DFT results

1. Bi₂Se₅Sr₂ in P3̄m1, #164, Hᵢ center: r2SCAN+rVV10, against HSE06's band edges ionisation energy of the defect's deepest level with respect to the closer band edge 0.08 eV, donor level below the CBM 0.08 eV, acceptor level above the VBM 1.16 eV, ΔE_form(H_i, q = +1) at the VBM 0.42 eV
2. Ga₂GeMgN₄ in I4̄2m, #121, Cuᵢ center: r2SCAN, against HSE06's band edges ionisation energy of the defect's deepest level with respect to the closer band edge 0.24 eV
3. O₂₄Ti₇Zr₅ in Pc, #7, Mgᵢ center: r2SCAN, against HSE06's band edges ionisation energy of the defect's deepest level with respect to the closer band edge 0.74 eV
4. β-gallium(III) oxide in C2/m, #12, Zn(Ga) center: r2SCAN, against HSE06's band edges ionisation energy of the defect's deepest level with respect to the closer band edge 1.47 eV, Zn acceptor level above the valence band maximum 1.47 eV
5. ScSe2 in C2/m, interstitial Mg: a hydrogen-like model (on r2SCAN's band mass) (remark: a hydrogen-like estimate) ionisation energy of the defect's deepest level with respect to the closer band edge 0.09 eV
6. Cu₂MoO₄ in Fddd, #70, Zr(Mo) center: r2SCAN, against HSE06's band edges ionisation energy of the defect's deepest level with respect to the closer band edge 1.19 eV
7. zinc silicate in Pbca, #61, Cuᵢ center: r2SCAN, against HSE06's band edges ionisation energy of the defect's deepest level with respect to the closer band edge 1.52 eV
8. Ag2CdSiSe3S in Cm, As on Se's site: r2SCAN+rVV10, against HSE06's band edges ionisation energy of the defect's deepest level with respect to the closer band edge 0.61 eV, donor level below the CBM 1.29 eV, acceptor level above the VBM 0.91 eV, classical capture barrier height in the configuration coordinate diagram 0.74 eV, acceptor-related photoluminescence band maximum ħω_max 0.73 eV
9. AgGaMg₂Te₄ in I4̄2m, #121, Li(Mg) center: r2SCAN+rVV10, against HSE06's band edges ionisation energy of the defect's deepest level with respect to the closer band edge 0.29 eV, acceptor transition level of the dopant relative to the valence-band maximum 0.29 eV
10. ordered ZnSe₀.₈₇₅S₀.₁₂₅ in F4̄3m, #216, As(Se) center: r2SCAN, against HSE06's band edges ionisation energy of the defect's deepest level with respect to the closer band edge 0.76 eV, acceptor transition level of the dopant relative to the valence-band maximum 0.76 eV
11. ordered Ga₀.₅Al₀.₅Sb in R3m, #160, Be(Al) center: a hydrogen-like model (on r2SCAN's band mass) (remark: a hydrogen-like estimate) ionisation energy of the defect's deepest level with respect to the closer band edge 0.03 eV, E_A − E_V for Be 0.03 eV
12. Br₂ClNPr₂ in Ibam, #72, Hᵢ center: r2SCAN+rVV10, against HSE06's band edges (remark: 4f levels left out) ionisation energy of the defect's deepest level with respect to the closer band edge 1.16 eV, donor level below the CBM 1.16 eV, acceptor level above the VBM 2.92 eV, ΔE_form(H_i, q = +1) at the VBM -1.35 eV
13. In3GaO6 in Ia-3, interstitial Mn: r2SCAN, against HSE06's band edges ionisation energy of the defect's deepest level with respect to the closer band edge 1.34 eV
14. ilmenite-type zinc metagermanate, Gaᵢ center: r2SCAN, against HSE06's band edges ionisation energy of the defect's deepest level with respect to the closer band edge 0.42 eV
15. Hf₂N₂O in P1, #1, Alᵢ center: r2SCAN, against HSE06's band edges ionisation energy of the defect's deepest level with respect to the closer band edge 0.56 eV
16. Rb₂S₄U in I4/mmm, #139, Hᵢ center: r2SCAN+rVV10, against HSE06's band edges ionisation energy of the defect's deepest level with respect to the closer band edge 0.46 eV, donor level below the CBM 0.92 eV, ΔE_form(H_i, q = +1) at the VBM -0.18 eV
17. α-gallium nitride, Cuᵢ center: r2SCAN, against HSE06's band edges ionisation energy of the defect's deepest level with respect to the closer band edge 0.14 eV
18. CdSe₃Zn₂ in Cc, #9, Li(Zn) center: a hydrogen-like model (on r2SCAN+rVV10's band mass) (remark: a hydrogen-like estimate) ionisation energy of the defect's deepest level with respect to the closer band edge 0.08 eV, acceptor transition level of the dopant relative to the valence-band maximum 0.08 eV
19. Zn2AlO2N in Cmc21, Mo on Al's site: r2SCAN, against HSE06's band edges ionisation energy of the defect's deepest level with respect to the closer band edge 1.58 eV
20. In₂O₅Sn in Pnma, #62, Agᵢ center: r2SCAN, against HSE06's band edges ionisation energy of the defect's deepest level with respect to the closer band edge 1.02 eV
21. monoclinic Cu2GeS3 in Cc, interstitial Al: r2SCAN, against HSE06's band edges ionisation energy of the defect's deepest level with respect to the closer band edge 0.13 eV
22. Ag2CdSiTeSe3 in Cm, interstitial Al: r2SCAN+rVV10, against HSE06's band edges ionisation energy of the defect's deepest level with respect to the closer band edge 0.55 eV
23. cubic perovskite STO, Coᵢ center: r2SCAN, against HSE06's band edges ionisation energy of the defect's deepest level with respect to the closer band edge 1.56 eV
24. β-aluminum titanate in Cmcm, #63, Be(Al) center: r2SCAN, against HSE06's band edges ionisation energy of the defect's deepest level with respect to the closer band edge 1.33 eV, acceptor level above the VBM 1.33 eV